Simulation summary

Be on Al's site next to a vacancy of N in wurtzite AlN (P63mc) (charge -1, spin 1/2, about Cs symmetry, nucleus: Be with 3 N at 1.71 to 1.72 Å, part of the defect, 3.39 Å from the atom with the most spin) was studied in DD-PBE0 on HSE06 geometries, where its ⁹Be isotropic hyperfine interaction constant a equals 0.33 MHz, its axial hyperfine constant (A∥ − a_iso)/2 of the ⁹Be nucleus equals -0.18 MHz, its ⁹Be quadrupole coupling constant equals 1.93 MHz and its spin density integrated over the atom's Voronoi cell equals 0.007 electrons.

Within DD-PBE0 on HSE06 geometries, Be_Ga-In_Ga in beta-gallium oxide (charge +1, spin 1, on the Ga site with 4 O at a mean 1.84 Å and the Ga site with 6 O at a mean 2.00 Å, about C1 symmetry, nucleus: Be with 4 O at 1.60 to 1.76 Å, part of the defect, 1.76 Å from the atom with the most spin) is found to have a ⁹Be isotropic hyperfine interaction constant a of 3.07 MHz, an axial hyperfine constant (A∥ − a_iso)/2 of the ⁹Be nucleus of 0.64 MHz, a ⁹Be quadrupole coupling constant of -0.93 MHz and a spin density integrated over the atom's Voronoi cell of -0.013 electrons.